Simulation summary

crystal; symmetry; functional; result
Ge₂Te₃; P-31m; r2SCAN+rVV10; "Ge c-axis RMS displacement at 298 K 0.156 Å; Ge RMS displacement ⊥ c at 298 K 0.113 Å; Te c-axis RMS displacement at 298 K 0.136 Å; Te RMS displacement ⊥ c at 298 K 0.118 Å"
CdAlAsSe; R3m; r2SCAN+rVV10; "Se c-axis RMS displacement at 298 K 0.096 Å; Se RMS displacement ⊥ c at 298 K 0.121 Å"
Sr₆FeIr₂O₁₂; C2/m; r2SCAN+U; "rms vibrational amplitude of Sr in the a direction at 298 K 0.088 Å; rms displacement of Sr along the b axis at 298 K 0.088 Å; Sr c-axis RMS displacement at 298 K 0.071 Å; rms vibrational amplitude of Fe in the a direction at 298 K 0.060 Å; rms displacement of Fe along the b axis at 298 K 0.061 Å; Fe c-axis RMS displacement at 298 K 0.070 Å"
BaSrPtO3; C2/m; DFT (r2SCAN); "rms vibrational amplitude of Ba in the a direction at 298 K 0.074 Å; rms displacement of Ba along the b axis at 298 K 0.081 Å; Ba c-axis RMS displacement at 298 K 0.084 Å; rms vibrational amplitude of Sr in the a direction at 298 K 0.088 Å; rms displacement of Sr along the b axis at 298 K 0.089 Å; Sr c-axis RMS displacement at 298 K 0.096 Å"
CoGaAlO₄; P4₁; r2SCAN+U; "O c-axis RMS displacement at 298 K 0.066 Å; O RMS displacement ⊥ c at 298 K 0.064 Å"
Ca2OTe; P4/nmm; DFT (r2SCAN); "Ca c-axis RMS displacement at 298 K 0.116 Å; Ca RMS displacement ⊥ c at 298 K 0.101 Å; O c-axis RMS displacement at 298 K 0.090 Å; O RMS displacement ⊥ c at 298 K 0.097 Å; Te c-axis RMS displacement at 298 K 0.102 Å; Te RMS displacement ⊥ c at 298 K 0.103 Å"
Mg₁₄CdZnO₁₆; Pmmm; DFT (r2SCAN); "rms vibrational amplitude of Mg in the a direction at 298 K 0.067 Å; rms displacement of Mg along the b axis at 298 K 0.066 Å; Mg c-axis RMS displacement at 298 K 0.065 Å; rms vibrational amplitude of Cd in the a direction at 298 K 0.054 Å; rms displacement of Cd along the b axis at 298 K 0.061 Å; Cd c-axis RMS displacement at 298 K 0.062 Å"
Sr4Se3S; R-3m; r2SCAN+rVV10; "Sr c-axis RMS displacement at 298 K 0.094 Å; Sr RMS displacement ⊥ c at 298 K 0.093 Å; Se c-axis RMS displacement at 298 K 0.093 Å; Se RMS displacement ⊥ c at 298 K 0.093 Å; S c-axis RMS displacement at 298 K 0.095 Å; S RMS displacement ⊥ c at 298 K 0.094 Å"
Ca2SiSe4; Pnma; r2SCAN+rVV10; "rms vibrational amplitude of Ca in the a direction at 298 K 0.136 Å; rms displacement of Ca along the b axis at 298 K 0.123 Å; Ca c-axis RMS displacement at 298 K 0.120 Å; rms vibrational amplitude of Si in the a direction at 298 K 0.110 Å; rms displacement of Si along the b axis at 298 K 0.108 Å; Si c-axis RMS displacement at 298 K 0.092 Å"
Pt8In2As; P4/mmm; DFT (r2SCAN); "Pt c-axis RMS displacement at 298 K 0.075 Å; Pt RMS displacement ⊥ c at 298 K 0.075 Å; In c-axis RMS displacement at 298 K 0.076 Å; In RMS displacement ⊥ c at 298 K 0.075 Å; As c-axis RMS displacement at 298 K 0.070 Å; As RMS displacement ⊥ c at 298 K 0.073 Å"
wurtzite InSb; P63mc; r2SCAN+rVV10; "In c-axis RMS displacement at 298 K 0.124 Å; In RMS displacement ⊥ c at 298 K 0.129 Å; Sb c-axis RMS displacement at 298 K 0.112 Å; Sb RMS displacement ⊥ c at 298 K 0.120 Å"
LaRh(BO₃)₂; R-3; DFT (r2SCAN); "La c-axis RMS displacement at 298 K 0.075 Å; La RMS displacement ⊥ c at 298 K 0.093 Å; Rh c-axis RMS displacement at 298 K 0.072 Å; Rh RMS displacement ⊥ c at 298 K 0.060 Å; B c-axis RMS displacement at 298 K 0.084 Å; B RMS displacement ⊥ c at 298 K 0.075 Å"
orthorhombic KCdF₃; -; DFT (r2SCAN); "rms vibrational amplitude of F in the a direction at 298 K 0.156 Å; rms displacement of F along the b axis at 298 K 0.159 Å; F c-axis RMS displacement at 298 K 0.153 Å"
PdTiTeO₆; P-31c; DFT (r2SCAN); "O c-axis RMS displacement at 298 K 0.081 Å; O RMS displacement ⊥ c at 298 K 0.076 Å"
Ca₂CuZn₂As₃; P6₃/mmc; DFT (r2SCAN); "Ca c-axis RMS displacement at 298 K 0.093 Å; Ca RMS displacement ⊥ c at 298 K 0.097 Å; Cu c-axis RMS displacement at 298 K 0.116 Å; Cu RMS displacement ⊥ c at 298 K 0.088 Å; Zn c-axis RMS displacement at 298 K 0.110 Å; Zn RMS displacement ⊥ c at 298 K 0.102 Å"
ordered Hf₀.₂₅Ti₀.₇₅N; Cmmm; DFT (r2SCAN); "rms vibrational amplitude of N in the a direction at 298 K 0.058 Å; rms displacement of N along the b axis at 298 K 0.061 Å; N c-axis RMS displacement at 298 K 0.058 Å"
Na₂Ca₃Si₃O₁₀; C2/c; DFT (r2SCAN); "rms vibrational amplitude of Na in the a direction at 298 K 0.120 Å; rms displacement of Na along the b axis at 298 K 0.107 Å; Na c-axis RMS displacement at 298 K 0.109 Å; rms vibrational amplitude of Ca in the a direction at 298 K 0.091 Å; rms displacement of Ca along the b axis at 298 K 0.081 Å; Ca c-axis RMS displacement at 298 K 0.086 Å"
YPO₄; P2₁/c; DFT (r2SCAN); "rms vibrational amplitude of O in the a direction at 298 K 0.083 Å; rms displacement of O along the b axis at 298 K 0.087 Å; O c-axis RMS displacement at 298 K 0.085 Å"
CuInO(PO₄); Pnma; DFT (r2SCAN); "rms vibrational amplitude of Cu in the a direction at 298 K 0.092 Å; rms displacement of Cu along the b axis at 298 K 0.074 Å; Cu c-axis RMS displacement at 298 K 0.071 Å; rms vibrational amplitude of In in the a direction at 298 K 0.069 Å; rms displacement of In along the b axis at 298 K 0.068 Å; In c-axis RMS displacement at 298 K 0.069 Å"
Mg₂CoNb₂O₈; C2/c; r2SCAN+U; "rms vibrational amplitude of Mg in the a direction at 298 K 0.086 Å; rms displacement of Mg along the b axis at 298 K 0.072 Å; Mg c-axis RMS displacement at 298 K 0.070 Å; rms vibrational amplitude of Co in the a direction at 298 K 0.081 Å; rms displacement of Co along the b axis at 298 K 0.074 Å; Co c-axis RMS displacement at 298 K 0.069 Å"
Ba₂Mg₂As₂O; P6₃/mmc; r2SCAN+rVV10; "Ba c-axis RMS displacement at 298 K 0.099 Å; Ba RMS displacement ⊥ c at 298 K 0.095 Å; Mg c-axis RMS displacement at 298 K 0.085 Å; Mg RMS displacement ⊥ c at 298 K 0.101 Å; As c-axis RMS displacement at 298 K 0.104 Å; As RMS displacement ⊥ c at 298 K 0.088 Å"
CuAu-ordered InGaP2; P-4m2; DFT (r2SCAN); "In c-axis RMS displacement at 298 K 0.092 Å; In RMS displacement ⊥ c at 298 K 0.094 Å; Ga c-axis RMS displacement at 298 K 0.090 Å; Ga RMS displacement ⊥ c at 298 K 0.090 Å; P c-axis RMS displacement at 298 K 0.086 Å; P RMS displacement ⊥ c at 298 K 0.086 Å"
BaBiO(BO3); Pnma; DFT (r2SCAN); "rms vibrational amplitude of B in the a direction at 298 K 0.106 Å; rms displacement of B along the b axis at 298 K 0.075 Å; B c-axis RMS displacement at 298 K 0.095 Å; rms vibrational amplitude of O in the a direction at 298 K 0.127 Å; rms displacement of O along the b axis at 298 K 0.093 Å; O c-axis RMS displacement at 298 K 0.101 Å"
EuCoOS; P63mc; DFT (r2SCAN); "Eu c-axis RMS displacement at 298 K 0.106 Å; Eu RMS displacement ⊥ c at 298 K 0.077 Å; Co c-axis RMS displacement at 298 K 0.088 Å; Co RMS displacement ⊥ c at 298 K 0.091 Å; O c-axis RMS displacement at 298 K 0.089 Å; O RMS displacement ⊥ c at 298 K 0.092 Å"